Simulation summary

1. alpha-Al2O3 [R-3c], O self-interstitial, charge -1, spin 1/2, about C2 symmetry, nucleus: Al with 6 O at 1.86 to 1.99 Å, 2.78 Å from the atom with the most spin, mean of 2 alike: DD-PBE0 on HSE06 geometries (remark: this charge is never the stable one) net spin on the atom (in its Voronoi cell) -0.001 electrons
2. baddeleyite (ZrO2), O vacancy, on the O site with 4 Zr neighbours at a mean 2.21 Å, net spin 1 μB at charge +1 and 0 μB at charge 0, in a metastable form at charge +1: DD-r2SCAN (remark: such values missed their lab check) relaxation energy (charge +1, from the geometry of charge 0) 0.91 eV, Huang Rhys factor (charge +1, from the geometry of charge 0) 21, effective phonon energy (charge +1, along the +1/0 configuration coordinate) 36 meV, relaxation energy (charge 0, from the geometry of charge +1) 0.90 eV, Huang Rhys factor (charge 0, from the geometry of charge +1) 20, effective phonon energy (charge 0, along the +1/0 configuration coordinate) 36 meV
3. 2×1-reconstructed clean Ge(001), reaction Sn (adatom) + Ge (top layer) → Sn (top layer) + Ge (adatom) (incorporation of an adatom), 2.56 nm² cell: r2SCAN+rVV10 mean length of the Sn atom's bonds to the host (as an adatom) 2.76 Å, mean length of the Sn atom's bonds to the host (in the top layer) 2.73 Å
4. Mo(321) with adsorbed CH3CHC(C)O: RPBE//rev-vdW-DF2 (remark: the same calculation in rev-vdW-DF2 missed its lab check) formation energy (against CH4(g), H2O(g) and H2(g)) 3.92 eV
5. P21/c Hf0.5Zr0.5O2 with 12.5% of the cations replaced by Ti, stress-free, one quasi-random Hf14Zr14Ti4O64 cell: r2SCAN+rVV10 (remark: not checked against measurements) mean optical permittivity 4.98
6. gaseous (tert-butylimido)tris(dimethylamido)tantalum (Ta(NtBu)(NMe2)3), C atom (bonded to 3 H and C; one of 3 alike), isolated molecule: HSE06 ΔSCF on r2SCAN+rVV10 geometries (remark: its lab check passed, but lacked some of these elements) core-level C 1s binding energy (from the vacuum level, calibrated to one measured line) 289.79 eV, core-level C 1s binding-energy shift (relative to C bonded to 4 H in gaseous CH4) -1.05 eV
7. 5-layer stack of InSe in AbbA CaaC AbbA CaaC AbbA stacking, sites lettered from the bottom, anions in capitals: r2SCAN+rVV10 (remark: not checked against measurements) conduction band minimum relative to the vacuum above (at Γ) -4.574 eV, share of the conduction band minimum on layer 1 from the bottom 14 %, share of the conduction band minimum on layer 2 from the bottom 22 %, share of the conduction band minimum on layer 3 from the bottom 28 %, share of the conduction band minimum on layer 4 from the bottom 22 %, share of the conduction band minimum on layer 5 from the bottom 14 %
8. gaseous PdH2, name: palladium dihydride: ωB97X-D3(BJ) (remark: a species has a lower, rearranged form) Pd-H distance (center to ligand) 1.610 Å, H-Pd-H angle 134 degrees
9. bare (0001) face of ruthenium, tetrakis(ethylmethylamido)hafnium adsorbed on a full inhibitor layer of aniline (bound by aniline → C6H6N* + ½ H2; 1.9 per nm²), less one molecule per cell,, 1.57 nm² cell, gas at 10 Pa: transition-state theory on rev-vdW-DF2//r2SCAN+rVV10 (remark: not checked against measurements; with estimated vibrations) log10 of the equilibrium fractional coverage by the intact molecule, ignoring reactions (250 °C) 0.0
10. amorphous-phase HfO2, θ(F) = 6.7 nm⁻², etch step HF(g) → F (on 1 Hf) + H (on 1 O) (HF splitting its H-F bond, starting over Hf and O), 1.19 nm² cell: r2SCAN+rVV10 (remark: not checked against measurements; one patch of a glass that a learned potential made; the surface is metastable, as it has a lower form) adsorption energy before reaction (negative if bound) -0.65 eV, reaction energy (from the separated reactants to the product) -1.23 eV, energy of the same dissociation (from the separated reactants to its lowest product found, which may be bonded otherwise than in the equation) -1.30 eV
11. antipolar orthorhombic (Pbca) HfO2 with La on 6.25% of the cation sites and W on 3.12% of the cation sites, stress-free, one quasi-random Hf29La2WO64 cell: LDA (remark: not checked against measurements) shortest edge of the pseudocubic cell 4.990 Å, middle edge of the pseudocubic cell 5.037 Å, longest edge of the pseudocubic cell 5.199 Å
12. gas-phase dissociative ionization e⁻ + Si(OH)(OEt) → Si(OEt)⁺ + OH + 2 e⁻: ωB97M-V//ωB97X-D3(BJ) (remark: not checked against measurements) thermochemical threshold energy at 0 K 11.29 eV